Computed values

With r²SCAN+rVV10, we obtain for a single O atom adsorbed on Al(100) a distance to the nearest Al atom (at the easiest hop's saddle) of 1.73 Å, a height above the clean surface's outermost atom (at the easiest hop's saddle) of 1.01 Å and a magnitude of its Hirshfeld spin moment (at the easiest hop's saddle) of 0.00 μB.